When Si-site In in Co1 Si1 [P213, No. 198] is calculated with RPBE (remark: not checked against measurements), the formation energy above that of the most favorable In site, at the Co-rich extreme where the formation energy of a native defect falls to zero is 0.00 eV, the formation energy above that of the most favorable In site, at the Si-rich extreme where the formation energy of a native defect falls to zero is 0.00 eV and the formation energy above that of the most favorable In site, for chemical potentials at the middle of their allowed range is 0.00 eV.